* splitting of surface-bound C2H2 into 2 surface-bound CH fragments on ruthenium(0001) with a pre-existing oxygen coverage of 3.9 atoms per nm², in-plane cell area 1.02 nm²: r2SCAN+rVV10//rev-vdW-DF2 (remark: not checked against measurements) reaction energy (each species adsorbed separately) 0.04 eV
* AlF(ad) + H(ad) → Al(ad) + HF(ad) on Al/Co-terminated CoAl(110): rev-vdW-DF2 (remark: this method puts whole depositions too far uphill) reaction energy (each species adsorbed separately) 2.71 eV
* H/Si0.5Ge0.5(100)-(2×1) at a coverage of one H on each dimer atom, etch step (*Ge)2(*SiH)GeH + O(g) → (*Ge)2(*SiH)Ge• + OH(g) (O• taking H), simulation cell of 1.22 nm²: HSE06-D3(BJ)//r2SCAN+rVV10 (remark: not checked against measurements; one random arrangement of the alloy; other bonds change too) reaction energy (from the separated reactants to the separated products) -1.43 eV
* the reaction SiHCl3* → SiHCl2* + Cl* on Rh(111): RPBE//rev-vdW-DF2 (remark: not checked against measurements) reaction energy (each species adsorbed separately) -1.22 eV
* MoF* + H* -> Mo* + HF* on molybdenum(321): rev-vdW-DF2 (remark: this method puts whole depositions too far uphill) reaction energy (each species adsorbed separately) 1.92 eV
* W(110) with 3.5×10¹⁴ cm⁻² Cl adsorbed on the terrace, etch step *WOCl + *Cl → WOCl2(g) (the W is an adatom, and takes Cl from the terrace), surface area of 1.13 nm² per cell: r2SCAN+rVV10 (remark: not checked against measurements) reaction energy (to the adsorbed products, before desorption) 1.10 eV, reaction energy (to the adsorbed product in its lowest form found) 0.82 eV
* β-Si3N4(0001) with 6.0 OH and 6.0 NH per nm², reaction O-H* + HfCl4 → O-HfCl3* + HCl at a full inhibitor layer of bis(dimethylamino)dimethylsilane (bound by SiMe2(NMe2)2 + H* → SiC4H12N* + C2H7N; 2.0 per nm²), less one molecule per cell,, 1.50 nm² cell: ωB97M-V//r2SCAN+rVV10 (remark: not checked against measurements; the slab has a lower form) reaction energy (from the separated reactants to the separated products) -0.32 eV
* hydrogen transfer from CHNH* to the Sc/Si-terminated ScSi(010) surface (c < a < b axis convention) to give HCN* and H*: optB88-vdW//rev-vdW-DF2 (remark: not checked against measurements) reaction energy (each species adsorbed separately) -0.11 eV
* the reaction Ti(N(CH3)2)2Cl2* + AlH2* → Ti(N(CH3)2)2Cl* + AlH2Cl* on Al-terminated γ-TiAl(110): RPBE//rev-vdW-DF2 (remark: this method puts whole depositions too far uphill; a bond is so stretched that an adsorbate may be little more than its pieces) reaction energy (each species adsorbed separately) -0.44 eV
* the reaction H2* + I* → HI* + H* on Al/Sc-terminated Al3Sc(111): rev-vdW-DF2 (remark: not checked against measurements) reaction energy (each species adsorbed separately) 1.25 eV
* the reaction SiClI3* → SiI3* + Cl* on Si-terminated C49-TiSi2(021) (axes a < c < b): rev-vdW-DF2 (remark: not checked against measurements; the surface itself rearranges; an adsorbate has partly split) reaction energy (each species adsorbed separately) -1.51 eV
* CH3CHCHC* → CH2CHCHC* + H* on Ir(211): rev-vdW-DF2 (remark: not checked against measurements) reaction energy (each species adsorbed separately) -0.61 eV
* amorphous HfO2 surface bearing 6.7 OH groups per nm², reaction [C4H9S]* + HfCp(NMe2)3 → NMe2* + [C4H9S]Hf(C5H5)(NMe2)2 (HfCp(NMe2)3 = (cyclopentadienyl)tris(dimethylamido)hafnium) at a full inhibitor layer of butanethiol (bound by BuSH + OH* → C4H9S* + H2O; 3.3 per nm²), less one molecule per cell,, A = 1.19 nm² per cell: ωB97M-V//r2SCAN+rVV10 (remark: not checked against measurements; in the adsorbed product the ligand only bridges to the surface; one patch of a glass that a learned potential made) reaction energy (from the separated reactants to the adsorbed products) -0.55 eV
* ligand dissociation step AlH(Me-amd)(ad) → AlH(ad) + Me-amd(ad) on nickel (111), Me-amd: N,N'-dimethylacetamidinate: optB88-vdW//rev-vdW-DF2 (remark: this method puts whole depositions too far uphill) reaction energy (each species adsorbed separately) 0.29 eV
* Si(100)-(2×1), with one H on each dimer atom, carrying the product of Mo(CO)6 → Mo(CO)5* + CO, reaction Mo(CO)5* + H2 → Mo(CO)4(H2)* + CO, A = 1.18 nm² per cell: r2SCAN+rVV10 (remark: not checked against measurements) reaction energy (from the separated reactants to the adsorbed products) 1.00 eV, reaction energy (from the separated reactants to the separated products) 1.11 eV, desorption energy of the gaseous product 0.11 eV
* reaction Ir(acac)* + H* → Ir* + Hacac* on Al/Ir-terminated IrAl(110), Hacac: acetylacetone (enol), acac: acetylacetonate: rev-vdW-DF2 (remark: this method puts whole depositions too far uphill) reaction energy (each species adsorbed separately) 0.60 eV
* Mo(NH2)I4(ad) → Mo(HI)(NH)I3(ad) step on the Mo/N termination of β-Mo2N(001): r2SCAN+rVV10//rev-vdW-DF2 (remark: this method puts whole depositions too far uphill; the program warned about an electronic state) reaction energy (each species adsorbed separately) 1.81 eV
* the reaction SiHCH2CHCH2* → SiCH2CHCH2* + H* on Si-terminated NiSi2(111): r2SCAN+rVV10//rev-vdW-DF2 (remark: not checked against measurements) reaction energy (each species adsorbed separately) 0.12 eV
* amorphous SiO2 surface bearing 4.1 OH groups per nm², reaction O-H* + SiH3(NiPr2) → O-SiH2(NiPr2)* + H2 (SiH3(NiPr2) = (diisopropylamino)silane), A = 1.45 nm² per cell: optB88-vdW//r2SCAN+rVV10 (remark: not checked against measurements; one patch of a glass that a learned potential made; the slab has a lower form) reaction energy (from the separated reactants to the separated products) -1.74 eV, reaction energy (from the separated reactants to the separated products, with the surface annealed) -1.89 eV
* SiH3Cl(ads) → SiH2Cl(ads) + H(ads) on CoSi(100) with mixed Co/Si termination: optB88-vdW//rev-vdW-DF2 (remark: not checked against measurements) reaction energy (each species adsorbed separately) -0.03 eV
* the reaction W(CH3NCH2)* → W* + CH3NCH2* on Si-terminated tetragonal WSi2(112): optB88-vdW//rev-vdW-DF2 (remark: this method puts whole depositions too far uphill; the surface itself rearranges) reaction energy (each species adsorbed separately) 0.93 eV
* formation of CH2* and adsorbed atomic carbon from CH2C* on silicon-terminated IrSi(011) in the b < a < c cell setting: rev-vdW-DF2 (remark: not checked against measurements) reaction energy (each species adsorbed separately) 1.13 eV
* amorphous TiO2 surface bearing 4.1 OH groups per nm², reaction MoCl5 → MoCl4* + Cl* at a full inhibitor layer of (dimethylamino)trimethylsilane (bound by SiMe3(NMe2) + H* → SiC3H9* + C2H7N; 3.4 per nm²), less one molecule per cell,, A = 1.46 nm² per cell: optB88-vdW//r2SCAN+rVV10 (remark: not checked against measurements; a product has no bond to the surface, and might desorb; one patch of a glass that a learned potential made) reaction energy (from the separated reactants to the adsorbed products) -1.27 eV
* the reaction CO* → C* + O* on Si-terminated Mo3Si(110): r2SCAN+rVV10//rev-vdW-DF2 (remark: not checked against measurements) reaction energy (each species adsorbed separately) 0.72 eV
* H-containing amorphous SiOCN (11 at.% H, simulated as Si40O40N18C10H14), reaction Si-N + HCl → Si-Cl + H-N of one molecule with one Si-N bond, lowest located in a site search for this bond type: rev-vdW-DF2 on r2SCAN+rVV10 geometries (remark: the same calculation in r2SCAN+rVV10 missed its lab check on reaction energies; the glass is a bond-switching model) reaction energy (from the free gas and the empty glass, negative if favourable) -0.91 eV
* amorphous Si2N2O (1.7 NH2/nm², 3.4 OH/nm², 3.4 NH/nm²), reaction N-H* + PH2(tBu) → N-PH(tBu)* + H2 (PH2(tBu) = (tert-butyl)phosphine), A = 1.18 nm² per cell: HSE06-D3(BJ)//r2SCAN+rVV10 (remark: not checked against measurements; its edge-sharing tetrahedra may be unusually reactive; one patch of a glass that a learned potential made; the slab has a lower form) reaction energy (from the separated reactants to the separated products) -0.11 eV
* the reaction SiI2* → SiI* + I* on Cu(111): r2SCAN+rVV10//rev-vdW-DF2 (remark: not checked against measurements) reaction energy (each species adsorbed separately) -0.65 eV
* reaction TaCp(NH)(CO)* → TaCpN(CO)* + H* on N-terminated ε-TaN(10-11): rev-vdW-DF2 (remark: this method puts whole depositions too far uphill) reaction energy (each species adsorbed separately) -0.26 eV
* amorphous Al2O3 surface bearing 7.2 OH groups per nm², reaction O-H* + Mo(cht)(CO)3 → O-Mo(CO)3(cht·H)* (Mo(cht)(CO)3 = tricarbonyl(cycloheptatriene)molybdenum), A = 1.11 nm² per cell: rev-vdW-DF2//r2SCAN+rVV10 (remark: not checked against measurements; includes a surface proton's move; one patch of a glass that a learned potential made; the slab has a lower form) reaction energy (from the separated reactants to the adsorbed products, with the surface annealed) -0.32 eV
* scission of surface-bound CH3OH into surface-bound CH3 and OH on the N/Ti termination of TiN(100): rev-vdW-DF2 (remark: not checked against measurements) reaction energy (each species adsorbed separately) -0.74 eV
* the reaction Al(CH2CHCH2)I2* → Al(CH2CHCH2)I* + I* on Al/Ni-terminated NiAl(110): optB88-vdW//rev-vdW-DF2 (remark: this method puts whole depositions too far uphill; a bond is so stretched that an adsorbate may be little more than its pieces) reaction energy (each species adsorbed separately) -0.05 eV
* splitting of cyclo[CH(SiCl2)CHCHCHCH]* into cyclopentadienyl* and SiCl2* on CsCl-type RuSi(110) with mixed Ru/Si termination: optB88-vdW//rev-vdW-DF2 (remark: not checked against measurements) reaction energy (each species adsorbed separately) 0.36 eV